We ran PET-OMat-S (machine-learned potential) on TaNbN2 (space group P-6m2, no. 187) and found that its lowest zone-center optical phonon frequency (negative if imaginary) is 86.87 1/cm.
When In2Cu (space group Fm-3m) (+1.6% uniaxial strain along [001], other dimensions held) is calculated with LDA, the lowest zone-center optical phonon frequency (negative if imaginary) is 117.0 1/cm.
We ran Stillinger-Weber (force field) on Hg5Se2Te3 (space group Cm, no. 8) and found that its lowest zone-center optical phonon frequency (negative if imaginary) is 41.62 1/cm.
We ran GGA-PBEsol on Pb3Se2Te (space group P-3m1, no. 164) (-0.75% biaxial strain in the (0001) plane) and found that its lowest zone-center optical phonon frequency (negative if imaginary) is 45.40 1/cm.
When rock-salt indium monoantimonide (space group Fm-3m, no. 225) (+1% uniaxial strain along [111]) is calculated with GGA-PBEsol, the lowest zone-center optical phonon frequency (negative if imaginary) is 108.6 1/cm.
When Be12Zr (space group I4/mmm, no. 139) is calculated with PET-OMAD-S (machine-learned potential), the lowest zone-center optical phonon frequency (negative if imaginary) is 273.9 1/cm.
When VTiSi2 (space group P21/m, no. 11) is calculated with MACE-MPA-0 (machine-learned potential), the lowest zone-center optical phonon frequency (negative if imaginary) is 135.0 1/cm.
We ran GGA-PBE on lithium bismuthate (space group R-3c, no. 167) and found that its lowest zone-center optical phonon frequency (negative if imaginary) is -154.0 1/cm.
We ran GGA-PBE on Hf3NbC4 (space group Pm-3m, no. 221) and found that its lowest zone-center optical phonon frequency (negative if imaginary) is 155.1 1/cm.
When TiMo3Al2C2 (space group P3m1, no. 156) is calculated with MACE-MPA-0 (machine-learned potential), the lowest zone-center optical phonon frequency (negative if imaginary) is 76.21 1/cm.
When NaNS2 (space group Imm2) is calculated with MACE-MPA-0 (machine-learned potential) (remark: doubtful: it relaxed to a cell whose proportions differ from the given one's by over 8%), the lowest zone-center optical phonon frequency (negative if imaginary) is 40.47 1/cm.
When Ba2ZnN2 (space group I4/mmm, no. 139) is calculated with GGA-PBEsol, the lowest zone-center optical phonon frequency (negative if imaginary) is 76.41 1/cm.